Y3ScO6 [Ia-3] by r²SCAN → formation energy per atom -3.85 eV atom⁻¹
CuInSe2 [Pna21] by r²SCAN+rVV10 → formation energy per atom -0.53 eV atom⁻¹; vs measured: CuInSe2 (I-42d): formation enthalpy = -200 kJ/mol
Ca4Ni3V(P2O7)4 [P1, #1] by r²SCAN+U → formation energy per atom -2.65 eV atom⁻¹
KTh2(PO4)3 [P213] by r²SCAN → formation energy per atom -3.07 eV atom⁻¹
Co3RhSn4 [P-62m, #189] by r²SCAN → formation energy per atom -0.08 eV atom⁻¹
GaSbO3 [Pnma, #62] by HSE06+D3 → formation energy per atom -1.51 eV atom⁻¹
Li2Hf3N4 [Immm, #71] by r²SCAN → formation energy per atom -1.55 eV atom⁻¹
YPaAs3 [P4/nmm, #129] by r²SCAN → formation energy per atom -1.31 eV atom⁻¹
NaTlAgMgSbSe4 [R3m, #160] by r²SCAN+rVV10 → formation energy per atom -0.71 eV atom⁻¹
CuIn5S8 [R-3m] by HSEsol → formation energy per atom -0.68 eV atom⁻¹
BaBAsO5 [P3221, #154] by r²SCAN → formation energy per atom -2.38 eV atom⁻¹
CoSe2 [Pbcn, #60] by r²SCAN → formation energy per atom -0.28 eV atom⁻¹; vs measured: CoSe2 (Pa-3): formation enthalpy = -105.5 kJ/mol (298.15 K, selected mean of calorimetric and electrochemical cell values)